Simulation summary

rhombohedral intermetallic CaPdNi₂ [R3̄m, no. 166], neutral calcium vacancy (6-fold site), supercell of 36 atoms / DFT (r2SCAN) / mean outward relaxation of the nearest neighbours around the defect: -0.109 Å / maximum host-atom displacement Δr_max: 0.264 Å
cinnabar-type HgSe / vdW-DF3-opt2 / calculated maximum gap around the Fermi energy: 0.824 eV / calculated HOMO-LUMO energy gap ΔEHL: 0.824 eV [measured: HgSe (F-43m): band gap = 0.0 eV (zero-gap material)]
tetragonal intermetallic Ca₃Pt₄Ga₄ [I4̄2m, no. 121], neutral calcium vacancy (site 1 of 2), 33-site supercell, all Δμ = 0 relative to the elemental phases / PET-MAD-S 1.6 (machine-learned potential) / E_f: 2.50 eV
monoclinic BiAuPtBaSb [P2₁/m, no. 11] / DFT (LDA) (remark: doubtful: it includes the strain energy of another functional's geometry) / ΔEf: -0.70 eV atom⁻¹
monoclinic BiBO₃ [P2₁/c, no. 14], phosphorus incorporated on the oxygen sublattice (site 1 of 3), 1 of 24 replaced / HSE12s / calculated maximum gap around the Fermi energy: 2.038 eV / calculated HOMO-LUMO energy gap ΔEHL: 1.628 eV / total spin magnetic moment of the cell: 1 μ_B / maximum local spin moment: 0.308 μ_B
Ru4PdSi5 [P4/mmm], (110) surface, 6.2 Å film / HISS / mean density of states in a window of roughly ±0.2 eV centred on EF: 0.284 states/eV per atom
Na4TlI5 [Immm], (010) surface, 6.6 Å film / HISS+SOC / calculated lowest direct bandgap: 4.247 eV
hexagonal AuNb₄SiC₂ [P6̄m2, no. 187], (112̄0) surface, 4.8 Å thick film / HSEsol / calculated E_gap: 0.00 eV
monoclinic Y₄Si₅Ge [C2/m, no. 12] / DFT (PBEsol) / ΔEf: -0.78 eV atom⁻¹
monoclinic NbOBrI₂ [C2/m, no. 12] / hybrid DFT (HSE06) / calculated maximum gap around the Fermi energy: 1.379 eV / calculated HOMO-LUMO energy gap ΔEHL: 1.379 eV
tetragonal intermetallic ScTi₂Ga₄ [I4/mmm, no. 139], (101) surface, 12.5 Å thick film / hybrid DFT (HSE06) / calculated E_gap: 0.00 eV
intermetallic PdZn₅, (010)-oriented film, ≈12-Å-thick layer / DFT (r2SCAN) / E_vac − EF: 4.51 eV